- Ir4Ni5Pt intermetallic (Amm2, No. 38): PBEsol calculated density 16.82 g/cm3, ⟨d_NN⟩ 2.560 Å, unit-cell edge length a 3.724 Å, cell parameter along the b axis 3.723 Å, unit-cell parameter c 17.91 Å, average nearest-neighbor distance at the 12-coordinate Ir site 2.601 Å
- Ir6Ge2Si (P-62m): PET-OMat-S (machine-learned potential) V/N 14.3 Å³ per atom